DFT results

We ran r2SCAN+rVV10 on Cr(Ta) in MAX-phase Ta2GaC (1 of 16 replaced) and found that its N(E) within ~0.4 eV of E_F is 0.369 states/eV per atom.

We ran optB88-vdW on Ru substituting for Hf in rock-salt HfC in Fm-3m (1 in 16) and found that its N(E) within ~0.4 eV of E_F is 0.296 states/eV per atom.

We ran DFT (LDA) on ZrV9Mo2Si4 in P1 (pair in the far arrangement) and found that its N(E) within ~0.4 eV of E_F is 1.096 states/eV per atom.

We ran DFT-PBEsol on K substituting for La (next to 4 Ga and 8 Si) in La2GaSi3 in Fmmm (25% K) and found that its N(E) within ~0.4 eV of E_F is 0.496 states/eV per atom.

We ran DFT-r2SCAN on YSc2InN in P4/mmm and found that its N(E) within ~0.4 eV of E_F is 0.476 states/eV per atom.

We ran DFT-r2SCAN on Si(Fe)⁰ in MnFeSi2 in P21 (32-site supercell) (remark: doubtful) and found that its N(E) within ~0.4 eV of E_F is 0.453 states/eV per atom, its DOS spin polarization near E_F is -22.77 %, its total magnetization of the cell is 16.14 μB and its largest single-site spin moment (m_max) is 2.485 μB.

We ran HSE12s on Sb(P)⁰ in Ti4C2SbP in P-6m2 (32-site supercell) and found that its N(E) within ~0.4 eV of E_F is 0.417 states/eV per atom.

We ran DFT-PBEsol on Bi substituting for Si in IrPtSi in F-43m (1 in 8) and found that its N(E) within ~0.4 eV of E_F is 0.315 states/eV per atom.

We ran DFT-PBEsol on Lu(W) in WRh3 in P63/mmc (1 of 6 replaced) and found that its N(E) within ~0.4 eV of E_F is 0.667 states/eV per atom.

When ordered Hf0.5Zr0.5Au in P4mm is calculated with r2SCAN+SOC, the N(E) within ~0.4 eV of E_F is 0.491 states/eV per atom.

We ran DFT-r2SCAN on Mo(Zr) in Sc3ZrSn2N2 in P3m1 (1 of 4 replaced) and found that its N(E) within ~0.4 eV of E_F is 0.382 states/eV per atom.

We ran HSEsol on V(In)⁰ in In3Sn in Pm-3m (32-site supercell) (remark: doubtful) and found that its N(E) within ~0.4 eV of E_F is 0.475 states/eV per atom.

We ran OFR2 on La5Rh2Au in Fmmm and found that its N(E) within ~0.4 eV of E_F is 1.064 states/eV per atom.

When Co(Fe) (site 4 of 5) in MnFe5Ni in R3m (20% Co substitution) is calculated with r2SCAN+rVV10, the N(E) within ~0.4 eV of E_F is 0.798 states/eV per atom, the DOS spin polarization near E_F is -60.23 %, the total magnetization of the cell is 17.21 μB and the largest single-site spin moment (m_max) is 3.375 μB.

When Ga(Al) in MnAlSi in P4/nmm (1 of 8 replaced) is calculated with DFT-PBEsol, the N(E) within ~0.4 eV of E_F is 0.540 states/eV per atom, the DOS spin polarization near E_F is -42.47 %, the total magnetization of the cell is 12.46 μB and the largest single-site spin moment (m_max) is 1.593 μB.

When PtCu5 in Cm is calculated with optB88-vdW, the N(E) within ~0.4 eV of E_F is 0.363 states/eV per atom.

We ran optB86b-vdW on Nb(Ru)⁰ (next to 8 Nb and 6 Ru) in Nb4Ru5Zn in P4/mmm (40-site supercell) and found that its N(E) within ~0.4 eV of E_F is 0.877 states/eV per atom.

When a neutral Rh-on-Bi antisite in MgRh2BiO6 in R3 (40-atom cell) is calculated with DFT-r2SCAN (remark: doubtful: the average over energy may be far from the value at the Fermi level itself, and can even change the other way), the N(E) within ~0.4 eV of E_F is 0.299 states/eV per atom.

We ran DFT-r2SCAN on Cu(Ni) (site 2 of 3) in Ni6Sb in P4/mmm (1 of 24 replaced) and found that its N(E) within ~0.4 eV of E_F is 0.965 states/eV per atom, its DOS spin polarization near E_F is -54.23 %, its total magnetization of the cell is 10.38 μB and its largest single-site spin moment (m_max) is 0.896 μB.

When BaIrP in Cmce is calculated with DFT-PBEsol, the N(E) within ~0.4 eV of E_F is 0.456 states/eV per atom.

We ran N12 on Ca2Zn11CuGe4 in I4/mmm and found that its N(E) within ~0.4 eV of E_F is 0.240 states/eV per atom.

When Se(S) in AgCu2TiS4 in I-42m (1 of 16 replaced) is calculated with DFT-r2SCAN, the N(E) within ~0.4 eV of E_F is 0.648 states/eV per atom.

We ran HISS on TiMo3 in Cmmm and found that its N(E) within ~0.4 eV of E_F is 0.585 states/eV per atom.

We ran DFT-PBEsol on Mo(Nb)⁰ in NbMo6 in R-3 (35-site supercell) and found that its N(E) within ~0.4 eV of E_F is 0.576 states/eV per atom.